First-principles data

We ran PBEsol on LiAgMoO$_{4}$(100) in I$\bar{4}$ (12.6 Å film) and found that its ionisation energy is 6.86 eV.

We ran r2SCANh on the Hg$_{\mathrm{Cu}}^{×}$ defect in Cu$_{2}$HgO$_{4}$ in I4$_{1}$/amd (28-atom cell) and found that its computed width of the largest electronic gap close to E$_{F}$ is 1.022 eV, its computed energy of the lowest unoccupied state relative to the highest occupied state is 1.022 eV, its total spin moment m$_{s}$ of the cell is 1 μB and its highest spin magnetic moment among all atomic sites is 0.240 μB.

When U$_{2}$PN$_{2}$(10$\bar{1}$1) in P$\bar{3}$m1 (11.6 Å film) is calculated with PBEsol+SOC (remark: doubtful: the average over energy may be far from the value at the Fermi level itself, and can even change the other way), the electronic DOS in a window of about ±0.2 eV centered on the Fermi energy is 2.003 states/eV per atom.

We ran PBEsol on CaCuP$_{2}$ in Cmcm and found that its bulk modulus is 90 GPa.

We ran r2SCAN on ordered Ta$_{0.8}$Nb$_{0.2}$Ir(101) in P4/mmm (11.3 Å film) and found that its electron work function is 4.31 eV.

When Sr substituting for K in K2LiAlH6 in Fm-3m (1 in 8) is calculated with r2SCAN, the computed width of the largest electronic gap close to E$_{F}$ is 3.052 eV and the computed energy of the lowest unoccupied state relative to the highest occupied state is 0.000 eV.

When the Ga$_{\mathrm{Pt}}$ defect (site 1 of 3) in Pt$_{3}$Ni$_{2}$CuAl$_{9}$ in P3m1 (1 in 9) is calculated with r2SCAN, the substitution energy E$_{sub}$ is 2.92 eV.

When a (110) slab of MnRhTe (about 11 Å thick (on the ordered crystal's own axes)) is calculated with optB88-vdW, the computed band gap is 0.00 eV.